Computed values

Crystal  Case  Functional  Remark  Harmonic wavenumber [cm-1]  Harmonic wavenumber with D in place of H [cm-1]
α-cristobalite SiO2(101) surface with 4.9 single silanol groups per nm²  band of the Ti-O stretch of O bonded to Hf and Ti (one mode per cell) at the reacting site after the step Hf-O-H* + Ti(OMe)4 → Hf-O-Ti(OMe)3* + MeOH (earlier: HfCl4 binds at O-H and loses Cl as HCl, then H2O replaces the grafted group's Cl with OH, releasing HCl (three times)), cell area 1.6 nm²  r²SCAN+rVV10  such values missed their lab check in r2SCAN+rVV10; the product may have lower forms; less sure, as it couples to atoms that were held  779  779
Ru(0001), with a quarter layer of O in hcp hollows (2×2)  band of the antisymmetric Ru-O stretch of O bonded to Al and three Ru (one mode per cell) at the reacting site after the step AlMe3 → AlMe2* + Me*, cell area 1.0 nm²  r²SCAN+rVV10  such values missed their lab check in r2SCAN+rVV10; the product may have lower forms  331  329